First-principles data

We ran r²SCAN on HfV2N3 [P-3m1, No. 164] and found that its average DOS within approximately ±0.2 eV of the Fermi level is 0.690 states/eV per atom.
We ran PBEsol on LaInN2 [P4/mmm] and found that its average DOS within approximately ±0.2 eV of the Fermi level is 0.342 states/eV per atom and its average Fermi velocity is 3.044 10⁵ m/s.